Simulation summary

| Compound | Space group | Case | Theory | Remark | Result | lab value |
|---|---|---|---|---|---|---|
| Y3Ni7Ge4 | C2/m, No. 12 | - | r2SCAN meta-GGA | - | shear modulus 56 GPa; Young's modulus 148 GPa | - |
| In2Ga4O9 | P-3c1 | (01-11) surface | r2SCAN meta-GGA | - | surface energy 1.4 J/m² | - |
| NpHBr2 | P63/mmc | - | r2SCAN+rVV10 | - | volume 24 Å³ per atom | - |
| SrGd2O4 | Pnma, No. 62 | neutral oxygen vacancy (V_O), O-rich regime | r2SCAN meta-GGA | - | formation energy 6.9 eV | - |
| CrTeCl | P3m1 | - | r2SCAN+rVV10 | - | formation energy -0.9 eV per atom | - |
| Mg5SeS4 | I4/mmm | - | DD-RSH-CAM with spin-orbit coupling | - | calculated band gap 4.0 eV | - |
| Sr7MnRh8Te8O48 | C2 | - | r2SCAN meta-GGA | - | volume 14 Å³ per atom | - |
| Al2Te3 | Cc | - | HSE06 hybrid DFT | - | calculated band gap 2.1 eV | Al2Te3 (phase not stated): band gap 2.5 eV |
| CdGa4As4S | R3m, No. 160 | - | optB86b-vdW | - | density 5.10 g/cm³; energy above competing phases 4 meV/atom | - |
| HfZr5N5 | C2/m, No. 12 | Zn in dilute solid solution | r2SCAN meta-GGA | - | heat of solution of Zn 2.65 eV; heat of solution of Zn at saturation 3.33 eV; change of volume by one atom of Zn 14.6 Å³ | - |
| ordered In0.75Ga0.25P | P-43m, No. 215 | zinc on the gallium site (Zn_Ga) | a hydrogen-like model (on r2SCAN's band mass) | a hydrogen-like estimate | defect's acceptor level, above the valence-band top 0.05 eV; defect's deepest level, from the nearer band edge 0.05 eV | - |
| HgGa4P4Se | R3m, No. 160 | zinc on the gallium site (Zn_Ga) | derived from HSE06 and from a hydrogen-like model (on r2SCAN's band mass) | - | distance of the dopant's acceptor level from the nearer band edge 0.05 eV | - |
| PrCoSi | P4/nmm, No. 129 | - | r2SCAN meta-GGA | 4f moments left out | net magnetic moment 0.0 μB per atom | - |
| WCo17Si6B3 | Amm2 | no spin | r2SCAN meta-GGA | - | density 8.54 g/cm³; cohesive energy 5.11 eV/atom; states at Fermi level 1.102 per eV per atom | - |
| Ti5Os | Cmmm, No. 65 | - | r2SCAN meta-GGA | - | formation energy -0.3 eV per atom | - |
| Co3Rh | P-6m2, No. 187 | double counting: fixed, kelvin: 300 | r2SCAN+DMFT at 300 K with a fixed double counting | - | magnetic ions' share of the states at the poorer edge of the gap by DMFT, taken as 0 if there is no gap or a wide band sets it 0.00 % | - |